First-principles data

| formula | system | theory | remark | shortest bond from adsorbate I to surface Ni [Å] | shortest bond from adsorbate Si to surface Ni [Å] | shortest bond from adsorbate H to surface Ni [Å] | longest I-Si bond length within the adsorbate [Å] | longest Si-H bond length within the adsorbate [Å] |
|---|---|---|---|---|---|---|---|---|
| SiH₂I₂ adsorbed at 5.7 Cl nm⁻² precoverage on the Ni-terminated δ-Ni₂Si(100) surface (axes b<a<c) | slab area 1.05 × 10⁻¹⁴ cm² per cell | rev-vdW-DF2 | an adsorbed state may be short-lived; it may split as it lands | 2.56 | 2.23 | 1.51 | 2.69 | 1.82 |